W((CH3)3CN)(N(CH3)2) adsorbed on W(110)
functional: rev-vdW-DF2
nearest-neighbor distance from adsorbate W to surface W: 2.55 Å
shortest adsorbate-to-substrate N–W bond distance: 2.00 Å
longest C–C bond in the adsorbed species: 1.54 Å
longest tungsten-nitrogen bond length in the adsorbate: 2.15 Å
longest carbon-nitrogen bond length in the adsorbate: 1.48 Å